Calculated properties

According to HSE06, a (100)-oriented ordered PbS0.2Se0.8 surface (No. 87) (9.6 Å thick film) has a computed bandgap of 1.53 eV.
According to PBEsol, the (010) surface of Ta2Nb3Ru (Cmmm) (20.4 Å film) has a computed bandgap of 0.00 eV.